- hydrogen transfer from CH3CCHCCH2* to the Sc/Si-terminated ScSi(010) surface (c < a < b axis convention) to give CH2CCHCCH2* and H*: optB88-vdW//rev-vdW-DF2 (remark: the same calculation in rev-vdW-DF2 missed its lab check) E_TS − E_IS, with the adsorbed reactant as initial state 1.04 eV
- O impurity at an interstitial site in the Σ75 asymmetric GB of fcc Cu, θ = 52.2°, (3 -4 0)/(2 -11 10), position 2 in the MLIP stability order of 96 sites (most stable = 1), coverage of 1.04 solute atoms per nm²: r2SCAN nearest-neighbour O–Cu spacing (minimum) 1.98 Å, Bader charge of the O solute -1.11 e, Voronoi volume of the O solute 9.4 Å^3
- otherwise H-covered Si(001)-(2×1) with SB steps (nonrebonded), reaction GeH2(g) → GeH2* (addition to dangling bonds; the Ge atom bridges the two sites) at two neighbouring atoms of a step's edge (bare Si and bare Si), surface cell area 4.73 nm²: RPBE//r²SCAN+rVV10 (remark: not checked against measurements) E(product) − E(separated reactants) -2.61 eV
- a free-standing (101) film of 4 cation layers cut from polar orthorhombic (Pca21) ZrO2, polar axis c, with 3 H2O taken up on each face and 1 × (H⁺ taken off on the positive face and H⁺ added on the negative face) per 37 Å² cell: r²SCAN+rVV10 (remark: not checked against measurements) bulk-referenced out-of-plane strain between cation planes 1 and 2 (labeled from the face with positive bound polarization charge) -10.3 %, bulk-referenced out-of-plane strain between cation planes 2 and 3 (labeled from the face with positive bound polarization charge) 5.4 %, bulk-referenced out-of-plane strain between cation planes 3 and 4 (labeled from the face with positive bound polarization charge) -3.9 %
- adsorbed H atom adjacent to vanadium substituting for W in an isolated 2H-WS2 monolayer: HSE06 (remark: the same atoms are lower as another defect; such values missed their lab check) (0/+) level relative to the valence band maximum -0.22 eV, (0/+) level's depth below the conduction band minimum 2.58 eV, (+1/0) transition level referenced to vacuum -6.33 eV, (−/0) level relative to the valence band maximum 1.81 eV, (−/0) level's depth below the conduction band minimum 0.55 eV, (0/-1) transition level referenced to vacuum -4.30 eV
- amorphous TiO2 with 4.1 OH per nm², HfCl4 adsorbed on a full inhibitor layer of 3-hexyne (bound by hexyne + H* → C6H11*; 2.7 per nm²), 1.46 nm² cell: rev-vdW-DF2//r²SCAN+rVV10 (remark: not checked against measurements; one patch of a glass that a learned potential made) non-dissociative adsorption energy (negative if bound) -1.58 eV
- HCN on Ru(0001): rev-vdW-DF2 (remark: this method missed its lab check on binding energies) harmonic Gibbs free energy of adsorption at 10 Pa and 200 °C -0.83 eV, harmonic Gibbs free energy of adsorption at 10 Pa and 300 °C -0.58 eV, harmonic Gibbs free energy of adsorption at 10 Pa and 400 °C -0.32 eV
- tetragonal (P42/nmc) ZrO2 with Gd on 12.5% of the cation sites, Si on 6.25% of the cation sites and compensating vacancies on 3.12% of the O sites, stress-free, one quasi-random Zr26Gd4Si2O62 cell: r2SCAN (remark: the same calculation in r2SCAN+rVV10 missed its lab check; the tetragonal cell is distorted, and is tetragonal only on average) ε_r^S (static, mean) 32.9, smallest principal component of the clamped static dielectric tensor 25.2, intermediate principal static dielectric constant (strain-clamped) 35.7, maximum principal static dielectric constant, strain-clamped 38.0
- a-Ta2O5 with an OH site density of 4.7 sites/nm², reaction [C2H3O2]* + MoO2Cl2 → Cl* + [C2H3O2]MoO2Cl* at a full inhibitor layer of acetic acid (bound by AcOH + OH* → C2H3O2* + H2O; 3.9 per nm²), lateral cell area 1.27 nm², under 10 Pa of gas: transition-state theory on rev-vdW-DF2//r²SCAN+rVV10 (remark: not checked against measurements; a lower path may exist; from a constrained structure, not a true saddle; in the adsorbed product the ligand only bridges to the surface; one patch of a glass that a learned potential made; the reference layer relaxed to a lower form; the slab has a lower form; the top may be a constrained point on the way into the layer; with estimated vibrations) common logarithm of the rate coefficient for the reverse process (per second) at 400 °C 12.8
- amorphous indium gallium zinc oxide with an atomic ratio of In:Ga:Zn = 2:1:1, Zn atom (bonded to 6 O; to 4 O without the defect; 3.81 Å from the defect) at an O vacancy holding one H (charge +1; as H on metal; the missing O was bonded to 3 In and 1 Zn; nearest metals Zn at 1.9 Å, In at 2.2 Å, In at 2.4 Å, In at 2.6 Å and In at 3.5 Å): LAK on r²SCAN geometries (remark: such values missed their lab check; a learned potential made the glass) C_Q (e²qQ/h) of ⁶⁷Zn 16.9 MHz
- AlI2* ⟶ AlI* + I* at the Al-terminated (110) facet of γ-phase TiAl: rev-vdW-DF2 (remark: this method puts whole depositions too far uphill) reaction energy for separately adsorbed reactants and products 0.17 eV
- Sb-substituted R3m InGaZnO4 (In-site fraction 6.25%, dopant density 7.7×10²⁰ cm⁻³), layered Ga/Zn ordering, periodically repeated neutral impurities, r2SCAN lattice of the pure host crystal, spin-orbit coupling not included: LAK on r²SCAN geometries (remark: not checked against measurements; the conduction band edge is ill-defined) change in energy on doping of the lowest level arising from the conduction band edge splitting -0.644 eV, spectral weight (split conduction band edge, lowest level) 50 %, E(2nd-lowest split CBM level, doped) − E_CBM(undoped) 0.516 eV, spectral weight of the second-lowest level of the split conduction band edge 49 %
- Sc/H co-substituted polar orthorhombic HfO2, Sc at 3.12% of the cation sublattice and H at 1.56% of the anion sublattice, fully relaxed, single Hf31ScO63H SQS: r²SCAN+rVV10 (remark: not checked against measurements) direction-averaged optical permittivity 4.74
- gas-phase dissociative electron attachment e⁻ + WF5(NEt2) → WF4(NEt2)⁻ + F: r²SCAN-D4//ωB97X-D3(BJ) (remark: not checked against measurements) thermodynamic threshold (T = 0 K) 3.73 eV
- lutetium–osmium neutral-atom pair in isolation, lowest electronic state found, relative to the separated-atom limit: scalar-relativistic ωB97M-V (remark: not checked against measurements) pair potential V(r) at r = 1 Å 260.3 eV
- EtNH2 adsorbed on bare cubic TaN(100), distorted, coverage 0.65 × 10¹⁴ cm⁻², molecular state: rev-vdW-DF2 (remark: the same calculation in r2SCAN+rVV10 missed its lab check; the thin slab distorts; the surface is metastable, as it has a lower form) energy of adsorption, negative when adsorption is favorable -1.52 eV
- gaseous TeH(SiH3), name: hydrido(silyl)tellurium: binary-encounter-Bethe (BEB) theory on Hartree-Fock orbitals with an ωB97M-V threshold (remark: not checked against measurements) k_ion (Maxwellian electrons, k_BT = 2 eV) 6.1e-16 m³/s, k_ion (Maxwellian electrons, k_BT = 3 eV) 4e-15 m³/s, k_ion (Maxwellian electrons, k_BT = 5 eV) 2.1e-14 m³/s, k_ion (Maxwellian electrons, k_BT = 10 eV) 9.1e-14 m³/s
- chlorine–cobalt neutral-atom pair in isolation, lowest electronic state found, relative to the separated-atom limit: scalar-relativistic ωB97M-V (remark: not checked against measurements) pair potential V(r) at r = 1.1 Å 36.68 eV, pair potential V(r) at r = 1.2 Å 22.62 eV, pair potential V(r) at r = 1.3 Å 13.36 eV, pair potential V(r) at r = 1.4 Å 7.173 eV, pair potential V(r) at r = 1.5 Å 2.965 eV, pair potential V(r) at r = 1.6 Å 0.169 eV
- tetragonal P42/nmc Hf0.5Zr0.5O2 with Ba substituting 3.12% of the cation sites and charge-compensating vacancies on 1.56% of the O sites, on a (001) polar-phase template at +1% epitaxial strain, in its own energetically favored orientation, one Zr16Hf15BaO63 quasirandom configuration: LDA (remark: the same calculation in r2SCAN+rVV10 missed its lab check; the tetragonal cell is distorted, and is tetragonal only on average) ε_r^S (static, mean) 34.9, static κ normal to the film at fixed strain, in-plane fourfold axis 38.0, smallest principal component of the clamped static dielectric tensor 27.8, intermediate principal static dielectric constant (strain-clamped) 38.1, maximum principal static dielectric constant, strain-clamped 38.7
- gas-phase reaction AsH2(NCO) → AsH2 + NCO: PBE0-D3(BJ) length of the As-N bond to the dissociating ligand before dissociation 1.851 Å, Wiberg-Mayer bond order to the leaving group (total) 0.82, relaxed force constant of the cleaved bond, before cleavage 278 N/m, q_Bader(LG), reactant (LG = leaving group) -0.61 e, vertical bond dissociation energy, electronic energy only 325 kJ/mol
- RuH(PF3)(a) → RuH(a) + PF3(a) at the Al-terminated RuAl(100) surface: harmonic transition-state theory on r²SCAN+rVV10//rev-vdW-DF2 (remark: the same calculation in rev-vdW-DF2 missed its lab check on barriers; an adsorbate has partly split) log10(k_rev/s⁻¹) at 300 °C, per site at unit coverages 1.9
- epsilon-NiIn in P6/mmm: LAK (remark: not checked against measurements) ρ₀λ product along a (constant mean free path approximation) 36.5 ×10⁻¹⁶ Ω m², ρ₀λ product along c (constant mean free path approximation) 6.09 ×10⁻¹⁶ Ω m², ρλ averaged over directions at constant λ 13.7 ×10⁻¹⁶ Ω m²
- gas-phase reaction WOCl4 → WOCl3 + Cl: PBE0-D3(BJ) DH_298 (bond dissociation enthalpy) 286.5 kJ/mol, ΔS_rxn at 298 K and 1 bar 162 J/(mol K)
- amorphous InGaO_x (In/Ga = 3/1), In atom (bonded to 6 O; 3.74 Å from the defect) at an O vacancy holding two H (charge +2; as one H on metal and a hydroxyl; the missing O was bonded to 1 In and 2 Ga; nearest metals Ga at 1.7 Å, Ga at 2.2 Å, In at 2.4 Å, In at 3.2 Å and Ga at 3.4 Å): r2SCAN (remark: not checked against measurements; a learned potential made the glass; includes a lasting rearrangement of the glass; without the cell's charged background, about 0.2 eV higher per unit of positive charge; with the core hole its sign may differ) initial-state In 1s core-level shift (CLS) from the mean In binding energy in the defect-free film 0.22 eV, initial-state contribution to the In 1s binding energy shift, referenced to the same atom with no defect present 0.11 eV
- dissociative electron attachment to gas-phase RuBr2(CO)3 yielding Br⁻ and RuBr(CO)3: PBE0-D3(BJ)//ωB97X-D3(BJ) (remark: not checked against measurements) thermodynamic threshold (T = 0 K) -0.74 eV
- second transition state (TS2) in the mechanism by which HCl cleaves the Hf–O bond of Hf(OH)2F-OHf(OH)3 (a cluster representing HfO2) in water, 3 further explicit waters, etchant at 1 mol/L, its parts already together, a path on which the metal first binds the new group; at this point: Hf-O breaks: B3LYP-D4/C-PCM distance between the central Hf and the leaving O 3.270 Å, imaginary-mode frequency ν_i (magnitude) 108 cm⁻¹
- Si(001)-supported HfO2/SiO2 containing Al dopants, model's only O atom bonded to one Al and one Si in the amorphous SiO2 on the channel's upper face in a stack: PBEsol on HSE06 geometries (remark: atoms' shifts narrowly missed their lab check; one small model of the interface) initial-state O 1s binding-energy shift (relative to the mean line inside the amorphous SiO2 on the channel's upper face) -0.30 eV
- Ag_6 on ML 1T-HfS2, lowest-energy structure found, unreacted with the surface: PBEsol (remark: the same calculation in r2SCAN+rVV10 missed its lab check) average adatom–adatom binding energy per atom of the cluster, isolated-adatom reference (positive = attractive) 0.39 eV, binding energy of one atom to the rest of the adsorbed cluster, relative to an isolated adatom (positive if bound) 0.88 eV, excess energy per atom relative to the bulk metal 1.01 eV, binding energy per atom relative to free atoms (positive = bound) 2.08 eV, energy to split into supported clusters of 4 and 2 atoms 1.34 eV, energy to split into supported clusters of 3 and 3 atoms 0.83 eV
- clean (001) surface of C54-TiSi2, MoO2Cl2 adsorbed on a full inhibitor layer of acetylacetone (enol) (bound by Hacac → C5H7O2* + H*; 2.6 per nm²), 1.57 nm² surface unit cell: r²SCAN+rVV10 (remark: not checked against measurements; the adsorbed precursor is ionized, so this holds only at about one per cell; the slab has a lower form) non-dissociative adsorption energy (negative if bound) -0.95 eV
- bare W(110) slab, reaction [C2H6N]* + HfCl4 → Cl* + [C2H6N]HfCl3 at a full inhibitor layer of bis(dimethylamino)dimethylsilane (bound by SiMe2(NMe2)2 → SiC4H12N* + C2H6N*; 1.3 per nm²), 1.48 nm² surface unit cell: rev-vdW-DF2//r²SCAN+rVV10 (remark: not checked against measurements) E_TS relative to the separated reactants 0.29 eV, energy barrier with respect to the adsorbed state 0.65 eV, reaction energy with the products still adsorbed, referenced to the separated reactants -0.40 eV, net reaction energy with reactants and products at infinite separation 0.15 eV
- SiO2 (amorphous, 4.1 surface OH per nm²), N atom (bonded to 2 C and Al; accepting an H bond from O) of intact adsorbed Al(NMe2)3, θ = 0.69 nm⁻²: r²SCAN+rVV10 (remark: one small patch, and a learned potential made the glass; the surface is metastable, as it has a lower form; at best metastable, as a reacted form is lower) minimum bond distance r_min(N–C) 1.46 Å, d_max(N–C) 1.47 Å, interatomic distance between bonded N and Al atoms 1.86 Å, acceptor···H separation in the H bond accepted from O–H 1.54 Å, height relative to the topmost heavy atom of the surface before adsorption 0.3 Å
- wurtzite Al0.67Sc0.33N in which Zn replaces 18.8% of the cations and 6.25% of the N sites are left vacant for charge compensation, fully relaxed, single Al23Sc16Zn9N45 SQS: r2SCAN longitudinal bulk acoustic wave velocity along the c axis, open circuit 7.42 km/s